Calculated properties

SnHgSeTe (space group R3m, no. 160) was studied in DFT (LDA), where its density of states within about 0.2 eV of the Fermi level equals 0.406 states/eV per atom and its mean Fermi velocity equals 7.442 10⁵ m/s.
Within DFT-PBE, Ni4As3Bi (space group Pmm2, no. 25) (-1% uniaxial strain along [100]) is found to have a calculated band gap of 0.0 eV.